HgHfN2 (R-3m) was studied in PBE0-1/3, where its atomic volume equals 14.8 A^3/atom.